DFT results

Formula  Space group  Case  Theory  Result  expt.
half-Heusler ScNiSb  F$\bar{4}$3m, No. 216  Sc$_{\mathrm{Ni}}^{×}$, supercell size: 24 atoms, reference: pure elements  PET-OMat-S (machine-learned potential)  formation energy 4.23 eV  -
tin monoxide  Pmn2$_{1}$, No. 31  freestanding sheet, 2L  PBE+D3(BJ)  ionization energy 5.13 eV  SnO (P4/nmm): ionisation energy 4.65 eV (film, p-type, measured in air, photoelectron spectroscopy in air)